Calculated properties

Q: What does GGA-PBEsol give for CuAu-ordered GaP<sub>0.5</sub>As<sub>0.5</sub>?
A: The wavenumber of the lowest-lying optical phonon at the Brillouin zone centre (negative if imaginary) is 83.89 cm⁻¹, the average lattice thermal conductivity at 300 K is 38.01 W/(m K), the lattice thermal conductivity perpendicular to the c axis at 300 K is 39.77 W/(m K), the κ<sub>ph</sub> ∥ c at 300 K is 34.48 W/(m K) and the orientation-averaged phonon thermal conductivity at 300 K for isotopically pure material is 38.88 W/(m K).
As measured, GaP0.5As0.5 (alloy, F-43m) has a thermal conductivity of 0.14 W/(cm K) (polycrystal, 273 K, Te-, Se- or Si-doped, n = 2-4e18 cm-3).

Task: estimate the PET-OMat-S (machine-learned potential) result for InGa<sub>2</sub>BSb<sub>3</sub>P (Cm) (+1% equibiaxial strain in (010)).
Answer: wavenumber of the lowest-lying optical phonon at the Brillouin zone centre (negative if imaginary) 30.42 cm⁻¹